Simulation summary

Crystal, Symmetry, Functional, Mean imaginary dielectric constant ε₂ due to interband transitions at wavelengths of 800 to 2500 nm
Ti6MoZn5, Cmmm, r2SCAN meta-GGA, 31
RhPt4Cu4, I4/mmm, r2SCAN meta-GGA, 69
Rh3Zn2Ge, P-3m1, r2SCAN meta-GGA, 23
LaRh4O8, R-3m, r2SCAN meta-GGA, 1.6
Pt12ZnIn3, P4/mmm, r2SCAN meta-GGA, 28
YbAgBi, P63mc, r2SCAN+rVV10, 14
Mg6PtAu, R-3m, r2SCAN meta-GGA, 18
Ag5Ga, C2/m, r2SCAN meta-GGA, 31
V4CoRu5, P4/mmm, r2SCAN meta-GGA, 53
MgNb4Ir5, P4/mmm, r2SCAN meta-GGA, 23
Mg6CuZn, I4/mmm, r2SCAN meta-GGA, 46
Mg2NbGa4, I4/mmm, r2SCAN meta-GGA, 27
CaNi2Si3, Cmcm, r2SCAN meta-GGA, 39
La4NiTe3, Cmmm, r2SCAN+rVV10, 15
WN, Cm, r2SCAN meta-GGA, 14
Zr2Rh4Zn3, C2/m, r2SCAN meta-GGA, 35
BaMgPt2Zn, I-4m2, r2SCAN meta-GGA, 37
BaPd4Ag8, I4/mmm, r2SCAN meta-GGA, 34
Sc6Cu5Ge, Immm, r2SCAN meta-GGA, 22
Ti4Co2Pt3, P-3m1, r2SCAN meta-GGA, 32
Hf4MoIr3, I4/mmm, r2SCAN meta-GGA, 28
Hf3Zn4Al2, C2/m, r2SCAN meta-GGA, 24
MgRuIn, Cmcm, r2SCAN meta-GGA, 19
LaPtAu, C2/m, r2SCAN meta-GGA, 25
Sc3Ni2RuGa3, P-62m, r2SCAN meta-GGA, 34
Ti2NiAl, I4/mmm, r2SCAN meta-GGA, 39
Au5Si, Cm, r2SCAN meta-GGA, 53
Y4Rh2Pd, I-42d, r2SCAN meta-GGA, 36
La3Ir2In4, P-6, r2SCAN meta-GGA, 32
Y2Ru3Si5, Ibam, r2SCAN meta-GGA, 24
Mg2Pd5Au, I4/mmm, r2SCAN meta-GGA, 28
LaRhIrGa2, I-4m2, r2SCAN meta-GGA, 24